At the HSE06 hybrid DFT level, the (010) surface plane of Hf1 O4 V1 (P2/c, No. 13) (film thickness 10.2 Å) shows an average nearest-neighbor distance ⟨d$_{NN}$⟩ of 1.865 Å, a distance between the top and bottom atomic planes of the slab of 9.502 Å and a smallest interatomic separation of 1.763 Å. According to GGA-PBEsol, a (001) film of Pd3AuSn (about 9 Å thick (on the ordered crystal's own axes), with In for the outermost Sn) has an average nearest-neighbor distance ⟨d$_{NN}$⟩ of 2.724 Å, a geometric thickness (center to center of the outermost atoms) of 7.037 Å and a d$_{NN}$ between a substituted site and the rest of the film of 2.760 Å. At the r2SCAN meta-GGA level, the (100) surface plane of Ba2 Se4 Ti1 (I4/mmm, No. 139) (film thickness 4.9 Å) shows an average nearest-neighbor distance ⟨d$_{NN}$⟩ of 2.699 Å, a distance between the top and bottom atomic planes of the slab of 3.693 Å and a smallest interatomic separation of 2.409 Å. According to r2SCAN meta-GGA, the (100) surface of Zn2Ga2Al3 (C2/m) (17.1 Å film) has an average nearest-neighbor distance ⟨d$_{NN}$⟩ of 2.694 Å, a distance between the top and bottom atomic planes of the slab of 16.34 Å and a smallest interatomic separation of 2.659 Å. According to r2SCAN meta-GGA, the (100) surface plane of Ag3 In1 (Pmmn, No. 59) (film thickness 4.7 Å) has an average nearest-neighbor distance ⟨d$_{NN}$⟩ of 2.939 Å, a distance between the top and bottom atomic planes of the slab of 2.680 Å and a smallest interatomic separation of 2.922 Å. At the GGA-PBEsol level, the (110) surface plane of Fe5 Ni2 Pd1 Pt2 (Pmmm, No. 47) (film thickness 6.4 Å) shows an average nearest-neighbor distance ⟨d$_{NN}$⟩ of 2.510 Å, a distance between the top and bottom atomic planes of the slab of 4.370 Å and a smallest interatomic separation of 2.429 Å. At the r2SCAN meta-GGA level, the (110) surface plane of Pd3 Rh1 Sc4 (P4/mmm, No. 123) (film thickness 6.8 Å) shows an average nearest-neighbor distance ⟨d$_{NN}$⟩ of 2.742 Å, a distance between the top and bottom atomic planes of the slab of 4.654 Å and a smallest interatomic separation of 2.620 Å. At the GGA-PBEsol level, a slab cut parallel to the (11$\bar{2}$0) plane of Ca1 Ir1 La2 (roughly 8 angstroms thick, using the ordered phase's crystallographic axes, outermost calcium atoms replaced by barium) shows an average nearest-neighbor distance ⟨d$_{NN}$⟩ of 3.056 Å, a geometric thickness (center to center of the outermost atoms) of 6.623 Å and a d$_{NN}$ between a substituted site and the rest of the film of 4.183 Å. According to r2SCAN meta-GGA, the (110) surface plane of As1 La2 P1 (P4/mmm, No. 123) (film thickness 12.1 Å) has an average nearest-neighbor distance ⟨d$_{NN}$⟩ of 2.993 Å, a distance between the top and bottom atomic planes of the slab of 9.226 Å and a smallest interatomic separation of 2.931 Å. According to r2SCAN meta-GGA, the (100) surface plane of Cu2 Rh1 Sc1 (I4/mmm, No. 139) (film thickness 3.7 Å) has an average nearest-neighbor distance ⟨d$_{NN}$⟩ of 2.457 Å, a distance between the top and bottom atomic planes of the slab of 2.448 Å and a smallest interatomic separation of 2.438 Å. According to r2SCAN meta-GGA, the (010) surface plane of Ag1 Cu1 Ni1 Sn1 (Ama2, No. 40) (film thickness 4.5 Å) has an average nearest-neighbor distance ⟨d$_{NN}$⟩ of 2.554 Å, a distance between the top and bottom atomic planes of the slab of 3.219 Å and a smallest interatomic separation of 2.524 Å. At the r2SCAN meta-GGA level, the (10$\bar{1}$0) surface plane of Hg1 La1 Pd1 (P$\bar{6}$2m, No. 189) (film thickness 6.7 Å) shows an average nearest-neighbor distance ⟨d$_{NN}$⟩ of 2.885 Å, a distance between the top and bottom atomic planes of the slab of 4.971 Å and a smallest interatomic separation of 2.810 Å. At the r2SCAN meta-GGA level, the (110) surface plane of Al2 Au5 Zn2 (C2/m, No. 12) (film thickness 8.2 Å) shows an average nearest-neighbor distance ⟨d$_{NN}$⟩ of 2.571 Å, a distance between the top and bottom atomic planes of the slab of 7.536 Å and a smallest interatomic separation of 2.530 Å. According to GGA-PBEsol, a slab cut parallel to the (100) plane of Br5 P1 Rb2 (roughly 12 angstroms thick, using the ordered phase's crystallographic axes, outermost bromine atoms replaced by iodine) has an average nearest-neighbor distance ⟨d$_{NN}$⟩ of 2.748 Å, a geometric thickness (center to center of the outermost atoms) of 11.74 Å and a d$_{NN}$ between a substituted site and the rest of the film of 2.643 Å. At the GGA-PBEsol level, the (001) surface plane of Co1 Fe2 (Fmmm, No. 69) (film thickness 5.9 Å) shows an average nearest-neighbor distance ⟨d$_{NN}$⟩ of 2.391 Å, a distance between the top and bottom atomic planes of the slab of 3.886 Å and a smallest interatomic separation of 2.391 Å. According to r2SCAN meta-GGA, the (11-20) surface of Zr4GaPN2 (P-6m2) (6.6 Å film) has an average nearest-neighbor distance ⟨d$_{NN}$⟩ of 2.261 Å, a distance between the top and bottom atomic planes of the slab of 5.570 Å and a smallest interatomic separation of 2.099 Å. According to r2SCAN meta-GGA, the (11-20) surface of BaMg2Ag2Ga2 (R-3m) (11.3 Å film) has an average nearest-neighbor distance ⟨d$_{NN}$⟩ of 2.796 Å, a distance between the top and bottom atomic planes of the slab of 9.239 Å and a smallest interatomic separation of 2.639 Å. At the HSE06+D3 level, a sheet of ZrTiS4 (P2/m) (2 layers) shows an average nearest-neighbor distance ⟨d$_{NN}$⟩ of 2.448 Å, a geometric thickness (center to center of the outermost atoms) of 8.856 Å and an average interlayer spacing of 5.973 Å. At the r2SCAN meta-GGA level, the (11$\bar{2}$0) surface plane of As2 B4 P1 Sb1 (R3m, No. 160) (film thickness 8.5 Å) shows an average nearest-neighbor distance ⟨d$_{NN}$⟩ of 2.024 Å, a distance between the top and bottom atomic planes of the slab of 7.867 Å and a smallest interatomic separation of 1.904 Å. According to GGA-PBEsol, a slab cut parallel to the (110) plane of In1 Pd2 Zr1 (about 7 Å thick, with gallium in place of the outermost indium) has an average nearest-neighbor distance ⟨d$_{NN}$⟩ of 2.736 Å, a geometric thickness (center to center of the outermost atoms) of 4.764 Å and a d$_{NN}$ between a substituted site and the rest of the film of 2.812 Å. According to r2SCAN meta-GGA, the (10$\bar{1}$0) surface plane of In3 Ir2 Ti3 (P$\bar{6}$2m, No. 189) (film thickness 6.3 Å) has an average nearest-neighbor distance ⟨d$_{NN}$⟩ of 2.605 Å, a distance between the top and bottom atomic planes of the slab of 5.081 Å and a smallest interatomic separation of 2.482 Å. At the HSE06 hybrid DFT level, the (010) surface plane of Hg2 S1 Te3 Zn2 (Cm, No. 8) (film thickness 10.8 Å) shows an average nearest-neighbor distance ⟨d$_{NN}$⟩ of 2.535 Å, a distance between the top and bottom atomic planes of the slab of 9.508 Å and a smallest interatomic separation of 2.267 Å. According to GGA-PBEsol, a slab cut parallel to the (010) plane of Al1 Ti2 (about 9 Å thick, with indium in place of the outermost aluminum) has an average nearest-neighbor distance ⟨d$_{NN}$⟩ of 2.739 Å, a geometric thickness (center to center of the outermost atoms) of 7.448 Å and a d$_{NN}$ between a substituted site and the rest of the film of 2.869 Å. At the GGA-PBEsol level, the (11$\bar{2}$0) surface plane of Br6 Ge1 Rb1 Sc1 (P312, No. 149) (film thickness 7.0 Å) shows an average nearest-neighbor distance ⟨d$_{NN}$⟩ of 2.616 Å, a distance between the top and bottom atomic planes of the slab of 6.248 Å and a smallest interatomic separation of 2.440 Å.